{"formula": "zincblende InP", "sg": "F-43m, #216", "case": "boron substitutional on indium (B_{In}), 1-in-16 replacement", "xc": "PBEsol", "computed widest gap near the Fermi level [eV]": 0.634, "computed gap between filled and empty levels [eV]": 0.634, "expt.": "undoped InP (cubic (-43m), F-43m): band gap = 1.35 eV"}
{"formula": "LaCo2B2", "sg": "I4/mmm", "case": "neutral O interstitial, 25-atom cell, from the pure elements", "xc": "LDA", "remark": "doubtful: it includes the strain energy of another functional's geometry", "formation energy [eV]": -4.49}